First-principles data

tetragonal P42/nmc Hf0.5Zr0.5O2 with Ba substituting 3.12% of the cation sites and charge-compensating vacancies on 1.56% of the O sites, film constrained in plane to the (111) net of the polar phase, biaxially strained by 0%, own lowest-energy orientation, alloy modeled by one Zr16Hf15BaO63 SQS; r2SCAN+rVV10 (remark: not checked against measurements; the tetragonal cell is distorted, and is tetragonal only on average); one third of the trace of the optical dielectric tensor: 4.91
cerium-doped tetragonal-phase Hf0.5Zr0.5O2 (P42/nmc), doping level 6.25% of cation sites, film constrained in plane to the (001) net of the polar phase, biaxially strained by -3%, own lowest-energy orientation, alloy modeled by one Hf15Zr15Ce2O64 SQS; DFT (r2SCAN) (remark: not checked against measurements); one third of the trace of the optical dielectric tensor: 5.04
(Si, Sn)-codoped t-ZrO2 (P42/nmc) with dopants on 6.25% and 6.25% of cation sites, respectively, no applied stress, one SQS realization with cell contents Zr28Si2Sn2O64; DFT (LDA) (remark: not checked against measurements; the cell is held, and may deform if free); one third of the trace of the optical dielectric tensor: 5.39
gadolinium–titanium co-doped tetragonal ZrO2 (P42/nmc), on 12.5% and 6.25% of cation sites respectively, with 3.12% of O sites vacant as compensation, no applied stress, one SQS realization with cell contents Zr26Gd4Ti2O62; DFT (LDA) (remark: not checked against measurements; the cell is held, and may deform if free); one third of the trace of the optical dielectric tensor: 5.52
tetragonal P42/nmc Hf0.5Zr0.5O2 with Er substituting 6.25% of the cation sites and charge-compensating vacancies on 1.56% of the O sites, film constrained in plane to the (001) net of the polar phase, biaxially strained by -2%, own lowest-energy orientation, alloy modeled by one Hf15Zr15Er2O63 SQS; DFT (r2SCAN) (remark: not checked against measurements); one third of the trace of the optical dielectric tensor: 4.87
tetragonal P42/nmc Hf0.5Zr0.5O2 co-doped with Ga on 6.25% of cation sites and F on 3.12% of anion sites, no applied stress, one SQS realization with cell contents Hf15Zr15Ga2O62F2; hybrid DFT (HSE06) (remark: not checked against measurements; the tetragonal cell is distorted, and is tetragonal only on average; the cell is held, and may deform if free); one third of the trace of the optical dielectric tensor: 4.46
(Y, Ta)-codoped t-HfO2 (P42/nmc) with dopants on 6.25% and 6.25% of cation sites, respectively, no applied stress, one SQS realization with cell contents Hf28Y2Ta2O64; DFT (LDA) (remark: not checked against measurements; the atoms moved further after the cell was relaxed, which leaves some stress); one third of the trace of the optical dielectric tensor: 5.23
polar Pca2₁ phase of ZrO2 with 3.12 cat.% Ca and 3.12 cat.% Mo, no applied stress, one SQS realization with cell contents Zr30CaMoO64; DFT (r2SCAN) (remark: not checked against measurements); one third of the trace of the optical dielectric tensor: 5.10
tetragonal P42/nmc HfO2 with Sc substituting 12.5% of the cation sites and charge-compensating vacancies on 3.12% of the O sites, film constrained in plane to the (111) net of the polar phase, biaxially strained by 0%, own lowest-energy orientation, alloy modeled by one Hf28Sc4O62 SQS; r2SCAN+rVV10 (remark: not checked against measurements; the tetragonal cell is distorted, and is tetragonal only on average); one third of the trace of the optical dielectric tensor: 4.68
tetragonal P42/nmc ZrO2 co-doped with Nb on 12.5% of cation sites and N on 6.25% of anion sites, no applied stress, one SQS realization with cell contents Zr28Nb4O60N4; r2SCAN+rVV10 (remark: not checked against measurements); one third of the trace of the optical dielectric tensor: 5.45
tetragonal (P42/nmc) HfO2 with Ca on 3.12% of the cation sites and compensating vacancies on 1.56% of the O sites, clamped to the polar phase's (111) plane at -2% biaxial strain, in its own lowest orientation, one quasi-random Hf31CaO63 cell; DFT (PBEsol) (remark: not checked against measurements; the tetragonal cell is distorted, and is tetragonal only on average; the atoms moved further after the cell was relaxed, which leaves some stress); one third of the trace of the optical dielectric tensor: 4.86
tetragonal (P42/nmc) ZrO2 with S on 3.12% of the anion sites, relaxed lattice, Zr32O62S2 simulation cell; DFT (r2SCAN) (remark: not checked against measurements; the tetragonal cell is distorted, and is tetragonal only on average); one third of the trace of the optical dielectric tensor: 5.20